DFT results

A gain peak (mostly the antisymmetric deformation of CH3 bonded to Si) in the infrared difference spectrum (after less before, reacting groups only, field normal to the surface, 20 cm-1 line width) of the step O-H* + SiMe3(NMe2) → O-SiMe3* + HNMe2 on (0001) facet of hexagonal wurtzite ZnO hydroxylated to 5.6 bridging OH sites per nm² (supercell cross-section 1.1 nm²) was studied in r2SCAN+rVV10 (remark: such values missed their lab check in r2SCAN+rVV10; the slab has an unscreened polarization field; the product may have lower forms), where its harmonic wavenumber equals 1463 cm-1.

Within HSE06 on r2SCAN geometries, an In atom (neighbours O at 2.01, 2.06, 2.13 and 2.13 Å; nearest metal In at 3.17 Å; 2.3 Å from the defect) at an O vacancy (charge +1; the missing O was bonded to 2 In and 1 Zn; nearest metals Zn at 1.9 Å, In at 2.3 Å, In at 2.5 Å, Ga at 3.1 Å and Ga at 3.8 Å) in amorphous InGaZnO4 with a low mass density of 5.24 g cm⁻³ (remark: a learned potential made the glass; this form is never the stable one in HSE06) is found to have a net s spin on the atom (in its PAW sphere) of 0.015 electrons, a net p spin on the atom (in its PAW sphere) of 0.007 electrons and a net d spin on the atom (in its PAW sphere) of 0.005 electrons.

TiI4* on Si-terminated TiSi(210) (cell axes b < c < a) was studied in rev-vdW-DF2 (remark: this method missed its lab check), where its adsorption energy (negative if bound) equals -3.12 eV and its formation energy (against Ti(s), HI(g) and H2(g)) equals -7.61 eV.

Within HISS, O vacancy with added H near the amorphous HfO2/amorphous InGaZn4O7 interface (distance from interface 1 into the amorphous InGaZn4O7: 1.8 Å) (remark: one site in one model; a lower structure may be missing; the passivant doesn't stay bonded at the defect; includes a wider rearrangement of the stack; not checked against measurements) is found to have a binding energy (positive if bound) relative to a free H atom (charge +2 before and after) of 2.23 eV and a binding energy (positive if bound) relative to a free H atom (Fermi level at the CBM of amorphous InGaZn4O7) of 2.50 eV.

A free-standing (110) slab, 1.81 nm thick, of MoSi2 (molybdenum disilicide) (space group I4/mmm) (slab of 8 atomic layers, ordered F adlayer (5.6 atoms/nm²) on the top surface, 300 K, transport along [1-1-1]) was studied in r²SCAN (remark: not checked against measurements), where its ballistic conductance per width equals 5.49 G₀/nm, its ballistic conductance per cross-sectional area equals 0.235 ×10¹⁵ S/m², its ratio to the bulk's ballistic conductance per area equals 1.74, its ratio to the bulk's conductivity (at the same constant relaxation time) equals 0.973 and its ratio to the clean film's ballistic conductance (along the same crystal direction) equals 0.858.

Within LAK on r2SCAN geometries, an In atom (bonded to 6 O; 2.82 Å from the defect) at interstitial H (charge -1; as a hydroxyl; nearest metals Zn at 2.3 Å, Zn at 2.4 Å, Zn at 2.8 Å, Zn at 2.8 Å and In at 2.8 Å) in amorphous In-Ga-Zn-O (In:Ga:Zn = 5:1:6) (remark: such values missed their lab check, which had only other elements; a learned potential made the glass; it may ionize in a larger cell; metals trap two of the electrons, and in HSE06 such forms are almost never as stable as charge +1; includes a lasting rearrangement of the glass) is found to have a quadrupole coupling C_Q of ¹¹⁵In of 178 MHz.

A complex of gold on a lattice site and aluminum on a lattice site in Si (silicon) (charge +1, spin 1/2, about Cs symmetry, nucleus: Si with 4 Si at 2.35 to 2.36 Å, 3.74 Å from the atom with the most spin, mean of 2 alike) was studied in r2SCAN on HSE06 geometries (remark: the isotropic part lacks core polarization), where its isotropic ²⁹Si hyperfine coupling a equals -15.7 MHz and its axial ²⁹Si hyperfine coupling b (A∥ = a + 2b) equals -4.24 MHz.

silicon-doped monoclinic HfO2, S.G. P21/c, 3.12% cation-site doping, 1.56% of O sites vacant and uncompensated (zero external stress, random alloy modelled by one Hf31SiO63 SQS) was studied in r²SCAN (remark: not checked against measurements), where its mean static permittivity (at fixed strain) equals 17.8, its mean optical permittivity equals 4.64, its lowest principal static permittivity (at fixed strain) equals 14.6, its middle principal static permittivity (at fixed strain) equals 18.0 and its highest principal static permittivity (at fixed strain) equals 20.9.

The reaction N-H* + MoO2Cl2 → N-MoO2Cl* + HCl at a full inhibitor layer of phenol (bound by phenol → C6H5O* + H*; 1.7 per nm²) on a-Si3N4 with 4.3 NH2/nm² and 4.3 NH/nm² (supercell area 1.16 nm², p_gas = 10 Pa) was studied in transition-state theory on r2SCAN+rVV10 (remark: not checked against measurements; its edge-sharing tetrahedra may be unusually reactive; one patch of a glass that a learned potential made; the slab has a lower form; with estimated vibrations), where its log10 of the rate constant of desorption of the gaseous product in s⁻¹ (400 °C) equals 11.7 and its log10 of the reaction probability per collision (400 °C) equals -3.4.

Within r2SCAN+rVV10, one triplet O2 molecule in Si4O5N2 (amorphous) (bottleneck of a single cell, ring of 8 Si + 3 N + 5 O, center 1.96 Å from nearest unperturbed host atom, min. contact O–O 2.42 Å) (remark: not checked against measurements; a learned potential made the glass; the search can miss sites where the gas takes an electron or reacts) is found to have a barrier to permeation (highest point of the easiest path through the glass, relative to the free gas) of 0.76 eV, a barrier to diffusion (highest point of the easiest path through the glass, relative to the lowest site) of 0.99 eV and a zero-point correction to the barrier to permeation of 0.05 eV.

Within CCSD(T)//PBE0-D3(BJ), the gas-phase reaction SiMe3(SiMe3) → SiMe3 + SiMe3 is found to have a bond dissociation enthalpy at 298 K of 331.1 kJ/mol.

Within r²SCAN, the Σ31 (651)[-111] symmetric tilt grain boundary in bcc Mo is found to have a shortest Mo-Mo distance of 2.48 Å.

Within r2SCAN ΔSCF on r2SCAN+rVV10 geometries, a Si atom (in C3H9Si; bonded to 3 C, and to O of the surface) of the adsorbed product of the step SiMe3(NMe2) → SiMe3* + NMe2* on clean bixbyite In2O3(111) surface (surface coverage 0.56 nm⁻²) (remark: its lab check passed, but had no case like this; the product may have lower forms) is found to have a core-level Si 2p3/2 binding energy (from the vacuum level of the adsorbate-free surface, calibrated to one measured line) of 105.89 eV.

Within r²SCAN, a complex of a boron-on-carbon substitution and a boron-on-carbon substitution in 3C-silicon carbide (space group F-43m) (most favourable atomic arrangement for each defect charge) (remark: not checked against measurements) is found to have a relaxation volume (charge +1, Fermi level at the valence band top) of 8.9 Å³, a relaxation volume (charge +1, Fermi level at the conduction band bottom) of 8.4 Å³, a slope of the formation energy with tensile biaxial strain in the (001) plane (charge +1, Fermi level at the valence band top, minimum over orientations) of -205 meV/%, a slope of the formation energy with tensile biaxial strain in the (001) plane (charge +1, Fermi level at the valence band top, maximum over orientations) of -99 meV/%, a slope of the formation energy with tensile strain under uniaxial stress along [110] (charge +1, Fermi level at the valence band top, minimum over orientations) of -166 meV/% and a slope of the formation energy with tensile strain under uniaxial stress along [110] (charge +1, Fermi level at the valence band top, maximum over orientations) of 61 meV/%.

Within HSE06 on r2SCAN geometries, an O atom (bonded to 4 Ga at 1.89 to 2.10 Å) in a-InGaO (In:Ga = 1:5) (defect-free quenched configuration #1) (remark: such values missed their lab check; a learned potential made the glass) is found to have a quadrupole coupling C_Q of ¹⁷O of -3.36 MHz.

the gas-phase dissociative ionization e⁻ + MoO2(OMe) → MoO2 + OCH3⁺ (rearranged) + 2 e⁻ was studied in B2GP-PLYP-D3(BJ)//ωB97X-D3(BJ) (remark: not checked against measurements), where its thermochemical threshold energy at 0 K equals 11.71 eV.

An O atom (bonded to 1 In and 2 Ga; 3.94 Å from the defect) at an O vacancy (charge +2; the missing O was bonded to 1 Ga and 3 Zn; nearest metals Zn at 2.2 Å, Zn at 2.4 Å, Ga at 2.7 Å, Zn at 2.9 Å and In at 3.5 Å) in amorphous In-Ga-Zn-O (In:Ga:Zn = 1:2:1) was studied in r²SCAN (remark: not checked against measurements; a learned potential made the glass; without the cell's charged background, about 0.2 eV higher per unit of positive charge; with the core hole its sign may differ), where its initial-state O 1s binding-energy shift (relative to its element's mean in the defect-free film) equals -0.01 eV and its initial-state O 1s binding-energy shift (relative to the same atom without the defect) equals 0.19 eV.

A chromium-on-silicon substitution in low quartz (silicon dioxide) was studied in DD-RSH-CAM (remark: the carriers may be the host's own; a charge may not be stable; this method missed its lab check), where its highest stable charge equals 2 e.

Within RPBE ΔSCF on r2SCAN+rVV10 geometries, a surface Ni atom (bonded to 4 Si, and to O of the adsorbate; 0.1 Å above the adsorbate-free surface's top heavy atom) beside intact adsorbed HCOOH on bare NiSi(010), in the setting Pnma, whose b is the shortest axis (coverage 0.89 per nm²) (remark: its lab check passed, but had no case like this; the thin slab distorts; the surface is metastable, as it has a lower form) is found to have a core-level Ni 2p3/2 binding-energy shift (relative to the substrate's own line) of -0.96 eV.

Mn on La's site in hexagonal La2O3 (space group P-3m1) (net spin 3 μB at charge +1 and 4 μB at charge 0, in a metastable form at charge +1) was studied in r²SCAN (remark: one charge is never the lowest (negative U); may be a broken-symmetry spin state; one vibration describes it poorly; such barriers missed their lab check, and real ones can be far lower), where its classical capture barrier from the configuration-coordinate curves (electron capture at charge +1) equals 0.71 eV.

Within B2GP-PLYP-D3(BJ)//ωB97X-D3(BJ), the gas-phase dissociation IrCl(PF3)2 → IrCl(PF3) + PF3 (remark: not checked against measurements; includes a large, rough spin-orbit shift) is found to have a bond dissociation energy at 0 K of 2.91 eV.

gaseous Ti(NHEt)(NMe2)3 was studied in PBE0-D3(BJ), where its shortest Ti-N distance (centre to ligand) equals 1.895 Å, its longest Ti-N distance (centre to ligand) equals 1.913 Å, its intrinsic atomic orbital charge on the central Ti equals 1.33 e and its Bader charge on the central Ti equals 2.12 e.

Within B2GP-PLYP-D3(BJ)//ωB97X-D3(BJ), the gas-phase ion-pair formation e⁻ + ICl3 → ICl2⁺ + Cl⁻ + e⁻ (remark: not checked against measurements) is found to have a thermochemical threshold energy at 0 K of 7.00 eV.

An O atom (neighbours In at 2.03 Å (which has 5 O), In at 2.06 Å (4 O), Zn at 2.06 Å (5 O); 3.49 Å from the defect) at an O vacancy holding one H (charge 0; as H on metal; the missing O was bonded to 1 In and 2 Zn; nearest metals Zn at 1.8 Å, Zn at 2.2 Å, Zn at 2.8 Å, In at 3.0 Å and Zn at 3.3 Å) in amorphous In-Ga-Zn oxide (In:Ga:Zn = 1:1:2) was studied in r²SCAN (remark: not checked against measurements; a learned potential made the glass; it may ionize in a larger cell; this form is never the stable one in HSE06), where its isotropic ¹⁷O hyperfine coupling equals -71.0 MHz, its principal ¹⁷O hyperfine value (smallest in size) equals -55.0 MHz, its principal ¹⁷O hyperfine value (middle in size) equals -55.0 MHz and its principal ¹⁷O hyperfine value (largest in size) equals -103 MHz.

Within ωB97M-V//ωB97X-D3(BJ), the gas-phase dissociation Ti(OtBu) → Ti + OtBu (remark: not checked against measurements; a ground state's spin is unsure) is found to have a bond dissociation energy at 0 K of 3.98 eV.

Within r2SCAN+rVV10, a capacitor at V = 0 (film: wurtzite Ga0.67Sc0.33N (0001), both electrodes: NbN (111) with Nb termination) (film thickness 8 cation planes, less abundant cation ordered in zigzag chains, rock-salt-structured NbN strained in-plane to match the film, atomically sharp interfaces, single-domain state) (remark: not checked against measurements; the electrode is strained by up to 6.2%) is found to have an out-of-plane zero-field polarization of the structure in the film's middle (counted from the layered hexagonal structure) of 115.2 μC/cm², an electric displacement field in the film's middle of 114.8 μC/cm² and an out-of-plane strain in the film's middle (relative to the bulk at the same in-plane lattice) of -0.3 %.

Within r2SCAN+rVV10//rev-vdW-DF2, adsorbed Si2H6 on the Si-terminated (011) surface of MnP-type RhSi (axis convention b < a < c) (remark: the same calculation in rev-vdW-DF2 missed its lab check on binding energies; some starts fell apart, so it may be short-lived) is found to have a harmonic free energy of adsorption at 10 Pa (200 °C) of 0.20 eV, a harmonic free energy of adsorption at 10 Pa (300 °C) of 0.46 eV and a harmonic free energy of adsorption at 10 Pa (400 °C) of 0.73 eV.

Within transition-state theory on ωB97M-V//r2SCAN+rVV10, tricarbonyl(cycloheptatriene)molybdenum adsorbed on (3 NH2 + 1 NH3) per 4 top Al atoms on AlN(0001) (simulation cell cross-section 1.00 nm²) (remark: not checked against measurements; the polar slab has an unscreened field) is found to have a Arrhenius activation energy of molecular desorption (250 °C) of 0.65 eV, a log10 of the rate constant of molecular desorption in s⁻¹ (150 °C) of 9.9, a log10 of the rate constant of molecular desorption in s⁻¹ (250 °C) of 11.4, a log10 of the rate constant of molecular desorption in s⁻¹ (350 °C) of 12.4 and a log10 of the rate constant of molecular desorption in s⁻¹ (450 °C) of 13.1.

the first intermediate in the aqueous cleavage of the Sn-O bond of Sn(CH3)(OH)2-OSn(OH)2CH3 (a cluster model of a tin-oxo resist) by HF2⁻ (3 further explicit waters, etchant at 1 mol/L, a path on which the metal first binds the new group; at this point: with the bond whole and a new group other than water on the metal) was studied in ωB97M-V/SMD//B3LYP-D4, where its Sn-O Wiberg bond order (bond to the leaving group) equals 0.67, its intrinsic atomic orbital charge on the central Sn equals 1.87 e, its intrinsic atomic orbital charge on the leaving O equals -1.01 e and its Sn-F Wiberg bond order (new bond) equals 0.38.

the reaction AlCpI* → AlI* + (Cp)* on Al-terminated Al3Ti(110) was studied in optB88-vdW//rev-vdW-DF2 (remark: this method puts whole depositions too far uphill), where its reaction energy (each species adsorbed separately) equals 0.36 eV.

Within HSE06 ΔSCF, a Si atom (bonded to 4 O at 1.61 to 1.62 Å; 3.6 Å from the defect's centre; 3.3 Å into the amorphous SiO2 from the interface) at interstitial C (charge 0; 4.7 Å into the amorphous SiO2 from the interface) in a stack of SiO2 on (11-20) 4H-SiC (remark: atoms' shifts narrowly missed their lab check; one small model of the interface; the frozen core made Si's shifts 12% too large in test molecules; includes this model's interface dipole) is found to have a core-level Si 2p binding-energy shift (relative to the mean line inside the 4H-SiC without the defect) of 2.48 eV.

Within harmonic transition-state theory on rev-vdW-DF2, the reaction RuF* + H* → Ru* + HF* on Ru/Si-terminated CsCl-type RuSi(110) (remark: this method missed its lab check on barriers; the saddle is only one stage's, and another may be higher; DFT didn't follow the whole path) is found to have a log10 of the forward rate constant in s⁻¹ (200 °C, per site at unit coverages) of 2.5, a log10 of the forward rate constant in s⁻¹ (300 °C, per site at unit coverages) of 4.6, a log10 of the forward rate constant in s⁻¹ (400 °C, per site at unit coverages) of 6.0 and a log10 of the backward rate constant in s⁻¹ (300 °C, per site at unit coverages) of 12.5.